DFT results

r2SCAN+rVV10 gives lanthanum substituted on the hafnium site at the 180° domain wall on (100) in ferroelectric Pca2_1 HfO2 (with the tetragonal pattern kept and the polar layers in register, charge -1, defect at (0.5, 0, 0.5) of the non-polar parent's cell, one defect per 51 Å² of wall) a shortest bond of La (at its best place at the wall) of 2.22 Å, a Bader charge of La (at its best place at the wall) of 2.14 e, a shortest bond of La (in its preferred domain) of 2.21 Å and a Bader charge of La (in its preferred domain) of 2.14 e.